Computed values

compound  case  functional  remark  result
hydroxyl-terminated monoclinic HfO2(001) with 7.6 bridging OH/nm², loaded with 1.9 HCl/nm²  surface unit cell of 1.05 nm²  r2SCAN+rVV10  from a provisional projection  mean ICOHP of the intact Hf–O back bonds before modification, for surface Hf bonded to 1 Cl of the added atoms -5.05 eV; ICOHP_avg,after of retained Hf–O back bonds for surface Hf coordinated by 1 added Cl -4.55 eV
initially clean amorphous InGaZnO4 after adsorption of 1.7 HCl/nm²  surface unit cell of 1.16 nm²  r2SCAN+rVV10  a rebuilt layer, which a real surface needn't reach; from a provisional projection; one patch of a glass that a learned potential made  mean ICOHP of the intact Zn–O back bonds before modification, for surface Zn bonded to 1 Cl of the added atoms -2.17 eV; ICOHP_avg,after of retained Zn–O back bonds for surface Zn coordinated by 1 added Cl -1.78 eV
surface of amorphous Al2O3, initially clean, on which O atoms at an areal density of 7.2 nm⁻² have each been replaced with 2 F  surface unit cell of 1.11 nm²  r2SCAN+rVV10  a rebuilt layer, which a real surface needn't reach; from a provisional projection; one patch of a glass that a learned potential made; the slab may be too thin  mean ICOHP of the intact Al–O back bonds before modification, for surface Al bonded to 1 F of the added atoms -5.57 eV; ICOHP_avg,after of retained Al–O back bonds for surface Al coordinated by 1 added F -5.97 eV
clean rutile TiO2(110) surface after O → 2 Cl exchange at 2.6 O sites per nm²  surface unit cell of 1.15 nm²  r2SCAN+rVV10  a rebuilt layer, which a real surface needn't reach; from a provisional projection; sensitive to the slab's thickness  mean ICOHP of the intact Ti–O back bonds before modification, for surface Ti bonded to 1 Cl of the added atoms -4.12 eV; ICOHP_avg,after of retained Ti–O back bonds for surface Ti coordinated by 1 added Cl -4.14 eV
initially clean, siloxane-terminated α-quartz SiO2(0001) with 1.4 O/nm² replaced by Cl (2 Cl per O)  surface unit cell of 1.44 nm²  r2SCAN+rVV10  a rebuilt layer, which a real surface needn't reach; from a provisional projection  bond-averaged ICOHP before surface treatment for the retained back bonds to oxygen of a raised surface silicon atom binding 2 added Cl -9.18 eV; avg. intact Si-O back-bond ICOHP (after modification, lifted surface Si bonded to 2 added Cl) -8.56 eV